First-principles data

## clean Si(111)-2×2 with adatoms, band of the symmetric B-H stretch of BH2 bonded to Si (one mode per cell) at the reacting site after the step BH3(g) → BH2* + H* (at an adatom and the nearest rest atom (bare Si and bare Si)), computational cell 1.5 nm² in area
rev-vdW-DF2 results
remark: the product may have lower forms
mean length of the stretching bonds: 1.202 Å

## amorphous SiO2 surface carrying 4.1 × 10¹⁴ OH/cm², band of the Si-H stretch of SiH3 bonded to O (the lower in wavenumber of 2 such; one mode per cell) at the reacting site after the step O-H* + SiH3(NiPr2) → O-SiH3* + HNiPr2, computational cell 1.5 nm² in area
rev-vdW-DF2 results
remark: one small patch, and a learned potential made the glass; the product may have lower forms
mean length of the stretching bonds: 1.504 Å